We ran GGA-PBE on ordered Cs<sub>0.5</sub>Rb<sub>1.5</sub>PdC<sub>2</sub> (space group Cm, no. 8) (remark: doubtful: it includes the strain energy of another functional's geometry) and found that its energy of mixing from Rb2PdC2 and Cs2PdC2 in the P-3m1 structure is 3.137 meV/atom.